First-principles data

crystal & symmetry & system & method & remark & result \\
\hline
NiCu$_2$Hg & P4/mmm, no. 123 & - & DFT (LDA) & - & bulk modulus 178 GPa \\
In$_2$GaSb$_3$ & P3m1, no. 156 & - & DFT (r2SCAN) & doubtful & density of states within about 0.2 eV of the Fermi level 0.021 states/eV per atom \\
Pt$_7$Cu$_3$ & C2, no. 5 & - & DFT (PBE) & - & density of states within about 0.2 eV of the Fermi level 1.204 states/eV per atom \\
Al$_2$PAs & P$\bar{4}$m2, no. 115 & - & DFT (LDA) & - & mean electron effective mass 0.34 m_e \\
GaAlNAs & P3m1, no. 156 & -3% biaxial strain in the (0001) plane & revPBE+D3 & - & density of states within about 0.2 eV of the Fermi level 0.173 states/eV per atom \\
Hf$_4$AuMgAl$_6$ & C2/m, no. 12 & - & MACE-MPA-0 (machine-learned potential) & - & shear modulus (Hill average) 82.24 GPa; Young's modulus (Hill average) 204.9 GPa; Poisson's ratio (Hill average) 0.246; longitudinal speed of sound in a polycrystal 5.358 km/s; transverse speed of sound in a polycrystal 3.111 km/s; elastic Debye temperature 393.1 K \\
MgYGaO4 & I4mm & - & DFT (r2SCAN) & - & calculated band gap 3.8 eV \\
Zn$_2$SeTe & R3m, no. 160 & - & DFT (r2SCAN) & - & volume 25 Å³/atom \\